crystal; system; functional; remark; core-level C 1s binding energy (from the vacuum level of the adsorbate-free surface, calibrated to one measured line) [eV]
bare amorphous Al2O3; "C atom (in C2H5O; bonded to 3 H and C) of reacted EtOH (split into C2H5O (on Al) and H (on O)), coverage 0.90 per nm²"; PBEsol ΔSCF on r2SCAN+rVV10 geometries; "one small patch, and a learned potential made the glass; other products may be lower"; 289.94